Computed values

According to r2SCAN meta-GGA, an O atom (neighbours Ga at 2.06 Å (which has 5 O), Zn at 2.12 Å (4 O), In at 2.22 Å (5 O), In at 2.41 Å (4 O), In at 2.55 Å (5 O); 5.05 Å from the defect) at an O vacancy holding one H (charge 0; as H on metal; the missing O was bonded to 1 In, 1 Ga and 1 Zn; nearest metals Zn at 1.4 Å, Ga at 2.0 Å, In at 3.0 Å, In at 3.2 Å and Ga at 3.3 Å) in melt-quenched amorphous InGaZnO4 (quench rate 270 K/ps) (remark: not checked against measurements; a learned potential made the glass; it may ionize in a larger cell; this form is never the stable one in HSE06) has a ¹⁷O isotropic hyperfine coupling constant of -87.0 MHz, a ¹⁷O HFC tensor principal value of least magnitude of -71.0 MHz, an intermediate-magnitude ¹⁷O A-tensor principal component of -71.0 MHz and a principal value of A(¹⁷O) with the largest magnitude of -119 MHz.